We ran r2SCAN on the lithium lead osmium oxide LiPb2OsO6 [P21/c, #14] and found that its sizes of spin moments (with spin-orbit coupling, Os) is 0.45 μB and its net spin moment (with spin-orbit coupling) is 0.89 μB per formula unit.
We ran r2SCAN on elpasolite K2NaAlH6 and found that its volume is 13.0 Å³/atom.